DFT-r2SCAN gives Pd7Li (Fm-3m) (on the lattice of Pd7Ni) a nearest-neighbor distance averaged over all atoms of 2.739 Å and a mean distance d_avg of the 12 nearest atoms from the Li site of 2.739 Å. DFT-r2SCAN predicts that FeGa2S4 (P-42m) (on the lattice of FeGa2Se4) has a nearest-neighbor distance averaged over all atoms of 2.370 Å and a mean distance d_avg of the 3 nearest atoms from the S site of 2.380 Å. DFT-r2SCAN predicts that Au1 S2 Sc1 (R-3m) (cell parameters taken from AuAlS2) has a nearest-neighbor distance averaged over all atoms of 2.271 Å and a mean distance d_avg of the 6 nearest atoms from the Sc site of 2.457 Å. DFT-r2SCAN gives NbVW (I4mm) (on the lattice of VCrW) a nearest-neighbor distance averaged over all atoms of 2.561 Å and a mean distance d_avg of the 8 nearest atoms from the Nb site of 2.620 Å. DFT-r2SCAN gives Cl6 Na1 Rb1 Te1 (P312) (uniaxial strain ∥ [1-100]: -3.6%, transverse dimensions constant) a nearest-neighbor distance averaged over all atoms of 2.652 Å, a distance from sodium to the closest atom in its first coordination shell of 2.748 Å and a maximum distance from Na to its first-shell neighbors of 2.750 Å. DFT-r2SCAN predicts that Ge1 In2 N4 Zn1 (Pm) (cell parameters taken from In2ZnSnN4) has a nearest-neighbor distance averaged over all atoms of 1.997 Å and a mean distance d_avg of the 4 nearest atoms from the Ge site of 1.966 Å. DFT-PBEsol gives Au4 Bi4 Si1 Sn1 (Pm) (under biaxial strain of +1.5% in the (001) plane, other dimensions fixed) a nearest-neighbor distance averaged over all atoms of 2.708 Å, a distance from silicon to the closest atom in its first coordination shell of 2.408 Å and a maximum distance from Si to its first-shell neighbors of 2.517 Å. DFT-r2SCAN predicts that Al1 Rh2 Zn1 (Fm-3m) (uniaxial strain ∥ [001]: +2%, transverse dimensions constant) has a nearest-neighbor distance averaged over all atoms of 2.596 Å, a distance from aluminum to the closest atom in its first coordination shell of 2.596 Å and a maximum distance from Al to its first-shell neighbors of 2.596 Å. r2SCAN+D3(BJ) predicts that ZrHf2Se4Te2 (P3m1) (on the lattice of ZrPt2Se4Te2) has a nearest-neighbor distance averaged over all atoms of 2.685 Å and a mean distance d_avg of the 6 nearest atoms from the Hf site of 2.689 Å. DFT-r2SCAN predicts that MnCoNiTl (F-43m) (on the lattice of MnCoNiSn) has a nearest-neighbor distance averaged over all atoms of 2.614 Å and a mean distance d_avg of the 8 nearest atoms from the Tl site of 2.614 Å. r2SCAN+D3(BJ) gives Mo2 S8 Ta1 V1 (Pmm2) (strained +1.5% in shear between [010] and [100]) a nearest-neighbor distance averaged over all atoms of 2.389 Å, a distance from vanadium to the closest atom in its first coordination shell of 2.349 Å and a maximum distance from V to its first-shell neighbors of 2.374 Å. DFT-r2SCAN gives Cu1 Ni2 Pd1 Sc4 (R-3m) (strained +1.5% in shear between [0001] and [1-100]) a nearest-neighbor distance averaged over all atoms of 2.758 Å, a distance from copper to the closest atom in its first coordination shell of 2.748 Å and a maximum distance from Cu to its first-shell neighbors of 2.778 Å. DFT-r2SCAN predicts that N3 Nb2 V1 (Cm) (cell parameters taken from TaNb2N3) has a nearest-neighbor distance averaged over all atoms of 2.194 Å and a mean distance d_avg of the 6 nearest atoms from the V site of 2.212 Å. DFT-r2SCAN gives Al1 B4 N4 P1 (R3m) (strained +3.6% in shear between [11-20] and [1-100]) a nearest-neighbor distance averaged over all atoms of 1.617 Å, a distance from aluminum to the closest atom in its first coordination shell of 1.775 Å and a maximum distance from Al to its first-shell neighbors of 1.888 Å. DFT-r2SCAN gives sinoite (Si2N2O) (strained +1.12% in shear between [001] and [100]) a nearest-neighbor distance averaged over all atoms of 1.663 Å, a distance from silicon to the closest atom in its first coordination shell of 1.624 Å and a maximum distance from Si to its first-shell neighbors of 1.730 Å. DFT-r2SCAN predicts that N3 W1 Y1 (Pm) (under biaxial strain of +2.4% in the (001) plane, other dimensions fixed) has a nearest-neighbor distance averaged over all atoms of 1.960 Å, a distance from yttrium to the closest atom in its first coordination shell of 2.304 Å and a maximum distance from Y to its first-shell neighbors of 2.412 Å.